| formula | symmetry | system | functional | remark | result |
|---|---|---|---|---|---|
| 3C-SiC | F-43m | Na on Si's site, in the growth that favours it most, with chemical potentials relative to the elements of 0 eV for Na and -0.59 eV for Si | r2SCAN with HSE06 band edges | not converged with the cell's size; the defect may not keep this charge in a larger cell; not checked against measurements | formation energy with Fermi level at valence band top (charge +2) 6.81 eV |
| ZrO2 | P4_2/nmc | Ta_i defect, best-case growth conditions for incorporation, μ_Ta = 0 eV with the elemental standard state as zero | r2SCAN with HSE06 band edges | a lower state may be missing; an unsure finite-size correction; not checked against measurements | formation energy with Fermi level at valence band top (charge +4) -10.79 eV |
| HfO2 | Pca2_1 | C_Hf defect, at the chemical-potential limit giving the lowest formation energy, Δμ(C) = -1.89 eV, Δμ(Hf) = -9.15 eV (elemental references) | r2SCAN with HSE06 band edges | not checked against measurements | formation energy with Fermi level at valence band top (charge -3) 15.19 eV; formation energy with Fermi level in mid gap 2.27 eV |
| wurtzite InN | - | O_i defect, μ_O − μ_O(elemental) = -3.1 eV | r2SCAN with HSE06 band edges | an unsure finite-size correction; a lower state may be missing; not checked against measurements | formation energy with Fermi level at valence band top (charge +2) 2.84 eV; formation energy with Fermi level at valence band top (charge +1) 2.95 eV; formation energy with Fermi level in mid gap 3.29 eV |
| alpha-GeSe | - | Ni_i defect, best-case growth conditions for incorporation, μ_Ni = -0.59 eV with the elemental standard state as zero | r2SCAN+rVV10 with HSE06 band edges | a lower state may be missing; the defect may not keep this charge in a larger cell; not checked against measurements | formation energy with Fermi level at valence band top (charge +3) 1.07 eV |
| Si2ON2 | Cmc2_1 | Er_Si defect, at the chemical-potential limit giving the lowest formation energy, Δμ(Er) = -4.05 eV, Δμ(Si) = -1.6 eV (elemental references) | r2SCAN with HSE06 band edges + a polaron self-interaction correction | not converged with the cell's size; the guest's 4f shell is frozen; not checked against measurements | formation energy with Fermi level at valence band top (charge 0) 5.43 eV |
| 2H-MoSe2 | P6_3/mmc | O_Se defect, at the chemical-potential limit giving the lowest formation energy, Δμ(O) = -3.24 eV, Δμ(Se) = -1.13 eV (elemental references) | r2SCAN+rVV10 with HSE06 band edges | not checked against measurements | formation energy with Fermi level at valence band top (charge 0) 0.72 eV; formation energy with Fermi level in mid gap 0.72 eV |
| ordered Hf0.5Zr0.5O2 | P-1 | Ga_Zr defect, atomically ordered alloy, growth limit most favourable to defect formation, gallium and zirconium chemical potentials of -3.57 and -9.04 eV, respectively, measured from the elements | r2SCAN with HSE06 band edges + a polaron self-interaction correction | not checked against measurements | formation energy with Fermi level at valence band top (charge 0) 2.51 eV |